Within LAK on r2SCAN geometries, an O atom (bonded to 2 In, 1 Ga and 1 Zn; 3.64 Å from the defect) (the higher in coupling of 2 such) at interstitial H (charge -1; as a hydroxyl; nearest metals Zn at 2.5 Å, Ga at 2.8 Å, In at 2.9 Å, Zn at 3.0 Å and Ga at 3.1 Å) in amorphous InGaZnO4 generated with a cooling rate of 270 K/ps (remark: such values missed their lab check; a learned potential made the glass; metals trap two of the electrons, and in HSE06 such forms are almost never as stable as charge +1; includes a lasting rearrangement of the glass) is found to have a C_Q(¹⁷O) of 4.14 MHz.